Calculated properties

DFT (r2SCAN) gives an O atom (neighbours Ga at 1.88 Å (which has 5 O), In at 2.05 Å (6 O), In at 2.18 Å (6 O); 2.75 Å from the defect) at interstitial H (charge -1; as H on metal; nearest metals Ga at 1.5 Å, Ga at 2.6 Å, Ga at 2.9 Å, In at 2.9 Å and In at 3.3 Å) in indium gallium oxide (amorphous, 2 In per 1 Ga) (remark: not checked against measurements; a learned potential made the glass; usually not the lowest form at this charge; includes a lasting rearrangement of the glass; without the cell's charged background, about 0.2 eV higher per unit of positive charge; with the core hole its sign may differ) an initial-state O 1s binding-energy shift (relative to its element's mean in the defect-free film) of -0.85 eV and an initial-state O 1s binding-energy shift (relative to the same atom without the defect) of -0.66 eV.